Simulation summary

| Crystal | Symmetry | Case | Theory | Result |
|---|---|---|---|---|
| NaFeF3 | Cmcm | spins alternating (001) planes | PBEsol | ρ 3.974 g/cm3; average nearest-neighbor distance ⟨d$_{NN}$⟩ 2.104 Å |
| GeSnS$_2$Se$_2$ | - | ultrathin sheet, uniaxial Δa/a$_0$ = +2.4%, with a the shortest lattice vector | r2SCAN | cell parameter a 3.727 Å; cell length b 6.258 Å; average nearest-neighbor distance ⟨d$_{NN}$⟩ 2.497 Å; z$_{max}$ − z$_{min}$ of the atomic positions 3.092 Å; shortest bond length from S to its first coordination sphere 2.393 Å; longest S bond length in the first coordination shell 2.592 Å |